Calculated properties

[r2SCAN meta-GGA] TcCuAl2 (space group Fm-3m): net magnetic moment μ = 0.00 μB per atom
[r²SCAN+rVV10] α-UO2(OH)2: compression modulus = 66 GPa
[r2SCAN meta-GGA] BaMgPb (space group P4/nmm): density = 5.99 g/cm3, signed distance to the hull of all other phases (positive above) = -89 meV/atom, cohesive energy E_c = 2.83 eV/atom, density of states at the Fermi energy = 0.08 per eV per atom
[r2SCAN meta-GGA] LuPdBe (space group P63/mmc): net magnetic moment μ = 0.00 μB per atom
[r2SCAN meta-GGA] ZrTaN2 (space group Pnma): density = 10.89 g/cm3, signed distance to the hull of all other phases (positive above) = 78 meV/atom, cohesive energy E_c = 7.38 eV/atom, density of states at the Fermi energy = 0.16 per eV per atom
[HSEsol] wurtzite BeSe (space group P63mc): calculated VBM–CBM gap = 3.93 eV; vs experiment: BeSe (F-43m): band gap = 4.0 eV
[r2SCAN meta-GGA] Fe2CoIr (space group P4/mmm): atomic volume = 12.5 A^3/atom
[r2SCAN meta-GGA] LiBO2 (space group Pna21), gap: HSE06, wavelength: 589, thickness: 500: calculated Kane energy E_P of the lowest direct interband transition = 0.00 eV
[HSE06 hybrid DFT] La2O3Te (space group Cmm2): calculated VBM–CBM gap = 2.66 eV
[r²SCAN+U] Cs2TiVCl6 (space group P-3m1): density = 3.32 g/cm3, signed distance to the hull of all other phases (positive above) = 21 meV/atom
[GGA-PBE] Cs5GdS4 (space group I222): density = 3.43 g/cm3, signed distance to the hull of all other phases (positive above) = 23 meV/atom, cohesive energy E_c = 3.28 eV/atom
[HSE06 hybrid DFT] BaAg2SiTe4 (space group I-42m): calculated VBM–CBM gap = 0.79 eV